Calculated properties

1. CuGeBiTe (R3m): r2SCAN DOS within ~0.2 eV of E$_{F}$ 0.159 states/eV per atom, avg. Fermi velocity v$_{F}$ 5.277 10⁵ m/s